Calculated properties

r²SCAN predicts that the 10 non-hydroxyl O atoms (those within 4 Å of the defect) at interstitial H (charge -1; as a hydroxyl; nearest metals Zn at 2.5 Å, Zn at 2.6 Å, Zn at 3.0 Å, Ga at 3.0 Å and Zn at 3.2 Å) in amorphous Ga-Zn oxide (Ga:Zn = 1:1) (remark: not checked against measurements; a learned potential made the glass; metals trap two of the electrons; without the cell's charged background, about 0.2 eV higher per unit of positive charge) has an average initial-state O 1s core-level binding energy shift relative to the same atoms in the defect-free structure of -0.07 eV.